[r²SCAN molecular dynamics] InGaZnO4, recoil event initiated on the oxygen sublattice, layered, Ga/Zn-ordered structure, axes b < a < c, bonded to 2 Ga and 2 Zn, 182-atom cell at 0 K, kicked about 3° off [010], 33° from pointing at a bonded neighbour, on a line that passes 0.2 Å from the O atom 3.3 Å ahead, one trajectory after a recoil of 17.2 eV (remark: may be off, as a trajectory didn't conserve energy well): kinetic energy of the struck atom (at 314.51 fs) = 0.00 eV, kinetic energy of the struck atom (at 468.26 fs) = 0.00 eV
[r²SCAN molecular dynamics] AlSb [No. 216], recoil event initiated on the antimony sublattice, 144-atom simulation box at 0 K, individual trajectory at recoil energy 24.8 eV, 4 bonded Al neighbours, impulse along [-0.08 -1 -0.75] at 33° to the direction towards one of them, Sb atom 4.3 Å forward along the recoil axis and 0.7 Å off it: kinetic energy of the struck atom (at 75.66 fs) = 2.33 eV, kinetic energy of the struck atom (at 116.01 fs) = 0.63 eV, kinetic energy of the struck atom (at 173.01 fs) = 0.01 eV, kinetic energy of the struck atom (at 255.8 fs) = 0.15 eV, kinetic energy of the struck atom (at 382.16 fs) = 0.97 eV, kinetic energy of the struck atom (at 575.26 fs) = 0.40 eV
[r²SCAN molecular dynamics] HfO2, recoiling O atom, monoclinic baddeleyite structure, axes a < b < c, β = 99°, bonded to 4 Hf, 192-atom cell at 0 K, kicked about 3° off [100], 61° from pointing at a bonded neighbour, on a line that passes 1.1 Å from the O atom 2.8 Å ahead, one trajectory after a recoil of 42.8 eV: kinetic energy of the struck atom (at 314.52 fs) = 0.02 eV, kinetic energy of the struck atom (at 468.27 fs) = 0.09 eV
[r²SCAN molecular dynamics] BN, recoil event initiated on the nitrogen sublattice, hexagonal BN structure, bonded to 3 B, 192-atom cell at 0 K, at r2SCAN+rVV10's lattice, kicked about 3° off [10-10], 57° from pointing at a bonded neighbour, on a line that passes 0.1 Å from the B atom 2.9 Å ahead, one trajectory after a recoil of 32.6 eV: kinetic energy of the struck atom (at 2.66 fs) = 27.16 eV, kinetic energy of the struck atom (at 3.75 fs) = 23.77 eV, kinetic energy of the struck atom (at 5.5 fs) = 18.30 eV, kinetic energy of the struck atom (at 8.15 fs) = 9.84 eV, kinetic energy of the struck atom (at 11.54 fs) = 3.53 eV, kinetic energy of the struck atom (at 18.65 fs) = 2.89 eV
[r²SCAN molecular dynamics] WS2, recoil event initiated on the tungsten sublattice, 2H, PKA with 6 S neighbours, 150 atoms, T = 0 K, r2SCAN+rVV10 lattice, ≈3° from one bond vector, heading into that neighbour, 3° from the closest bond vector, θc = 130°, passing 0.1 Å from the S atom 2.4 Å ahead, one run with E_PKA = 27.1 eV: kinetic energy of the struck atom (at 93.78 fs) = 6.03 eV, kinetic energy of the struck atom (at 142.21 fs) = 1.34 eV, kinetic energy of the struck atom (at 213.3 fs) = 0.83 eV, kinetic energy of the struck atom (at 316.9 fs) = 0.54 eV, kinetic energy of the struck atom (at 474.34 fs) = 0.25 eV, kinetic energy of the struck atom (at 707.9 fs) = 0.02 eV
[r²SCAN molecular dynamics] AlN [No. 186], recoil event initiated on the aluminum sublattice, wurtzite, PKA bonded to 4 N, 192-atom supercell at 0 K, recoil along [-0.52 1 -0.48 0.13], 41° from the nearest bond direction, impact parameter 0.4 Å to the Al atom 3.1 Å ahead, single trajectory at 61.6 eV recoil energy: kinetic energy of the struck atom (at 3.22 fs) = 56.46 eV, kinetic energy of the struck atom (at 4.86 fs) = 50.89 eV, kinetic energy of the struck atom (at 7.16 fs) = 44.01 eV, kinetic energy of the struck atom (at 10.94 fs) = 29.31 eV, kinetic energy of the struck atom (at 16.42 fs) = 14.93 eV, kinetic energy of the struck atom (at 24.14 fs) = 8.14 eV
[r²SCAN molecular dynamics] GaSb [F-43m], recoiling Sb atom, bonded to 4 Ga, 144-atom cell at 0 K, kicked along [-0.2 -1 -0.57], 29° from pointing at a bonded neighbour, on a line that passes 1.3 Å from the Ga atom 2.3 Å ahead, one trajectory after a recoil of 14.3 eV: kinetic energy of the struck atom (at 78.31 fs) = 2.17 eV, kinetic energy of the struck atom (at 115.21 fs) = 0.50 eV, kinetic energy of the struck atom (at 175.62 fs) = 0.02 eV, kinetic energy of the struck atom (at 258.12 fs) = 0.14 eV, kinetic energy of the struck atom (at 385.62 fs) = 0.42 eV, kinetic energy of the struck atom (at 573.12 fs) = 0.55 eV
[r²SCAN molecular dynamics] GaP [No. 216], recoil event initiated on the gallium sublattice, one simulation of a primary knock-on atom with 4 bonds to phosphorus, 0 K cell of 144 atoms, launched with 9.95 eV roughly 3° off [-1-1-1] and 68° from head-on toward a bonded neighbor, launch line passing 2.1 Å from the phosphorus atom 4.0 Å ahead: kinetic energy of the struck atom (at 58.98 fs) = 2.88 eV, kinetic energy of the struck atom (at 87.47 fs) = 0.95 eV, kinetic energy of the struck atom (at 129.21 fs) = 0.26 eV, kinetic energy of the struck atom (at 197.04 fs) = 0.03 eV, kinetic energy of the struck atom (at 290.95 fs) = 0.30 eV, kinetic energy of the struck atom (at 437.05 fs) = 0.22 eV
[r²SCAN molecular dynamics] AlF3, recoil event initiated on the fluorine sublattice, α-AlF3, 2-fold coordinated by Al, 176-atom supercell at 0 K, recoil along [0.76 0.24 -1 0.91], 28° from the nearest bond direction, impact parameter 0.7 Å to the F atom 5.0 Å ahead, single trajectory at 46.9 eV recoil energy: kinetic energy of the struck atom (at 3.1 fs) = 39.67 eV, kinetic energy of the struck atom (at 4.15 fs) = 32.52 eV, kinetic energy of the struck atom (at 6.46 fs) = 20.96 eV, kinetic energy of the struck atom (at 9.32 fs) = 11.51 eV, kinetic energy of the struck atom (at 13.88 fs) = 6.49 eV, kinetic energy of the struck atom (at 20.44 fs) = 6.17 eV
[r²SCAN molecular dynamics] InGaAs2, recoil event initiated on the arsenic sublattice, CuAu-ordered ZB, first shell 2 Ga and 2 In, 144 atoms per supercell, 0 K, recoil direction roughly 3° from [-1-1-1], 2° off the closest bond, b = 0.1 Å from the In atom 2.6 Å downstream, single run, ER = 11.9 eV: kinetic energy of the struck atom (at 676.32 fs) = 0.08 eV